First-principles data

crystal & space group & functional & result \\
\hline
TaReS4 & P-6m2 & PBE+D3(BJ) & density of states within about 0.2 eV of the Fermi level 0.676 states/eV per atom; spin polarisation near the Fermi level 11.25 %; largest spin moment on one atom 0.249 μB \\
cubic BaZrO3 & Pm-3m & MACE-MPA-0 (machine-learned potential) & lowest optical phonon at the zone centre (negative if imaginary) 93.28 cm⁻¹ \\